DFT results

AM05 run on Ga2SbS4 [I4/m, #87], (100)-oriented surface, t_film = 14.4 Å finished: electron work function = 5.41 eV
HSEsol run on Pt2Ni3 [I4/mmm] finished: calculated VBM–CBM gap = 0.00 eV
HSE run on CaAu2Al [R-3m], (11-20) surface, 4.5 Å film finished: electron work function = 3.05 eV
HSEsol run on hexagonal Na3P [P63/mmc], (10-10) surface, 4.3 Å film finished: EA = 2.01 eV
GGA-PBEsol run on BaHfAu2Ga2 [P-6m2] finished: B0 = 82 GPa
DFT-LDA run on ordered InP0.2As0.4Sb0.4 [Imm2, #44], (100)-oriented surface, t_film = 8.8 Å finished: ionisation energy = 4.95 eV
r²SCAN run on Ru2InSn [P4/mmm], neutral In vacancy, 32-atom cell finished: avg. 1NN radial relaxation around the defect (+ outward, − inward) = 0.052 Å, maximum change in position of a host atom = 0.102 Å
r²SCAN run on La2AgZn3Ga4 [P-4m2, #115], neutral V_Zn (5-fold site), supercell size: 30 atoms finished: avg. 1NN radial relaxation around the defect (+ outward, − inward) = -0.199 Å, maximum change in position of a host atom = 0.236 Å
HSE run on YAgS2 [Pnma, #62], neutral V_Ag, supercell size: 32 atoms (remark: doubtful: the k-mesh, or the interpolation on it, may be too coarse) finished: calculated widest band gap in the vicinity of the Fermi level = 3.210 eV
GGA-PBEsol run on BaCoSi [P4/nmm, #129] (remark: without LO-TO splitting) finished: ω_max(Γ) = 395 cm-1
r²SCAN run on BaFeP [P4/nmm, #129], neutral V_Ba, 24-atom simulation cell, with respect to the elemental phases finished: formation energy E_f = 2.08 eV
GGA-PBEsol run on SrCu3O4 [Pm-3n], In substituting for Cu, 1 in 12 finished: D(E) averaged from about 0.4 eV below to about 0.4 eV above EF = 0.374 states/eV per atom
GGA-PBEsol run on YPdBi2 [P4/nmm, #129], (101)-oriented surface, t_film = 8.2 Å finished: electron work function = 4.23 eV
BEEF-vdW run on Ga6N2PAs3 [P1, #1] finished: D(E) averaged from about 0.4 eV below to about 0.4 eV above EF = 0.067 states/eV per atom
optB88-vdW run on Ti2PtAgAl2 [P-6m2, #187] finished: D(E) averaged from about 0.2 eV below to about 0.2 eV above EF = 0.838 states/eV per atom
r2SCAN+D3(BJ) run on NbW3Se8 [Pmm2, #25], Cl_Se (site 2 of 4), on 1 of 16 sublattice sites finished: cell length a = 3.328 Å, lattice constant b = 12.73 Å, c-axis lattice parameter = 5.768 Å, ⟨d⟩ from the doped site to its 3 NNs = 2.491 Å, volumetric strain based on volume per atom = -2.233 %
PET-OMAD-S (machine-learned potential) run on Pb2CdSnSe4 [R-3m, #166], neutral Cu_i, 32-atom simulation cell, with respect to the elemental phases finished: formation energy E_f = 0.71 eV
DFT-LDA run on NpFe2Si2 [I4/mmm, #139], Ni_Fe, on 1 of 10 sublattice sites finished: D(E) averaged from about 0.4 eV below to about 0.4 eV above EF = 1.815 states/eV per atom, near-EF spin polarization = 61.70 %, net magnetic moment of the simulation cell (spin only) = 14.73 μ_B, maximum atom-resolved spin moment = 3.043 μ_B
r2SCAN+SOC run on D024 TiPt3 [P63/mmc, #194], Bi_Ti (site 2 of 2), on 1 of 12 sublattice sites finished: D(E) averaged from about 0.4 eV below to about 0.4 eV above EF = 0.517 states/eV per atom
r2SCAN+D3(BJ) run on Si3GeS8 [I-42m] finished: crystallographic density Dx = 2.716 g/cm³, mean nearest-neighbour (NN) spacing = 2.150 Å, cell length a = 4.785 Å, c-axis lattice parameter = 22.08 Å, Ge–neighbour distance averaged over the 4 closest atoms = 2.231 Å, Si–neighbour distance averaged over the 4 closest atoms = 2.145 Å
OFR2 run on TiNbMo6 [Amm2], neutral Mo vacancy (site 4 of 4), 32-atom cell, from the pure elements (remark: doubtful: it includes the strain energy of another functional's geometry) finished: formation energy E_f = 3.30 eV
r²SCAN run on ScV2Ga4 [I4/mmm, #139], (101)-oriented surface, t_film = 8.0 Å finished: D(E) averaged from about 0.2 eV below to about 0.2 eV above EF = 0.847 states/eV per atom
HSE run on Ag4Al2Ga [Pm, #6] finished: formation energy per atom = -0.02 eV/atom
MACE-MPA-0 (machine-learned potential) run on Ti2PtAl3 [P63/mmc, #194] finished: GH = 67.34 GPa, Hill Young's modulus EH = 170.9 GPa, elastic tensor component C11 = 210.6 GPa, elastic tensor component C12 = 63.09 GPa, elastic tensor component C13 = 88.55 GPa, elastic tensor component C33 = 211.0 GPa
AM05 run on SrCa4Au2 [P21/m, #11], (001)-oriented surface, t_film = 8.1 Å finished: electron work function = 1.36 eV
GGA-PBEsol run on SrLaAg2Ge2 [P-3m1, #164], neutral La_i, supercell size: 24 atoms finished: maximum change in position of a host atom = 2.575 Å
r2SCAN+rVV10 run on MoRu3Si2 [P4/mmm, #123] (remark: doubtful: it includes the strain energy of another functional's geometry) finished: formation energy per atom = -0.47 eV/atom
HSE run on CaMg4Ag2 [P42/mnm, #136], (001)-oriented surface, t_film = 6.8 Å (remark: doubtful: the k-mesh, or the interpolation on it, may be too coarse) finished: electron work function = 3.45 eV
HSE run on Fe3Sn4 [C2/m, #12], neutral Sn_i, 28-atom host supercell, Fe-rich regime (remark: doubtful: it includes the strain energy of another functional's geometry) finished: formation energy E_f = 2.94 eV
GGA-PBEsol run on La3BiSe2 [P-3m1, #164], (10-10)-oriented surface, t_film = 3.8 Å (remark: doubtful) finished: D(E) averaged from about 0.2 eV below to about 0.2 eV above EF = 0.334 states/eV per atom
r2SCAN+SOC run on Cs2NbCl4I2 [I4/mmm, #139], (100)-oriented surface, t_film = 11.6 Å finished: electron work function = 4.32 eV
DFT-LDA run on KIBr2 [R-3m, #166], Te_Br, on 1 of 14 sublattice sites (remark: doubtful: it includes the strain energy of another functional's geometry) finished: energy of substitution = 1.30 eV